Calculated properties

Calculations on Gd2CrSbO7 (Imma) with r²SCAN+U yield an electron effective mass m_e* along the b direction of 0.58 mₑ, a m_e* along c of 0.64 mₑ and a conduction-band effective mass along a of 0.97 mₑ.
Calculations on Yb2MgRuO6 (R-3) with r²SCAN shifted to the HSE06 gap yield a zero-frequency electronic refractive index of 2.81, an ε_∞ of 7.87, a birefringence Δn at long wavelengths of 1.359, a 589 nm birefringence of 2.548, a direct absorption edge (α = 1 μm⁻¹) of 1.89 eV and a calculated energy difference ΔE (absorption onset minus band gap) of 0.04 eV.
Calculations on CaGa5 (I4/mmm) with r2SCAN meta-GGA yield a ρ of 5.40 g/cm³.
Calculations on HfTaTe4 (C2/m) with r²SCAN+rVV10 yield a ρλ along the worst axis of 126 ×10⁻¹⁶ Ω m².
With r2SCAN meta-GGA, we obtain for BaPt3Cu2 (P6/mmm) a modulus of rigidity of 61.9 GPa, an E of 162 GPa, a negative ratio of transverse to axial strain of 0.31, a ρ of 13 g/cm³, a K of 140 GPa and a universal anisotropy of 0.02.
With r²SCAN+U, we obtain for K4MnNp3O12 (Im-3m) a 5f orbital population per Np atom (occupied states) of 3.6, a mean energy of the filled neptunium 5f states measured from the valence band edge of -1.64 eV, a 2p orbital population per O atom (occupied states) of 4.6 and a mean energy of the filled oxygen 2p states measured from the valence band edge of -2.31 eV.
Calculations on NaAlUO5 (C2/c) with HSE06 hybrid DFT yield a calculated direct gap E_g^dir of 3.92 eV, a calculated band gap including spin-orbit coupling of 3.51 eV and a calculated minimum direct band gap with spin-orbit coupling of 3.52 eV.
With r²SCAN+rVV10, we obtain for BaEr2Se4 (Pnma) a V_zz(Ba) of 3.26 ×10²¹ V/m², a (V_xx − V_yy)/V_zz at the Ba site of 0.50, a magnitude of e²qQ/h at the Ba site of 18.6 MHz and a highest Ba NQR frequency of 9.67 MHz.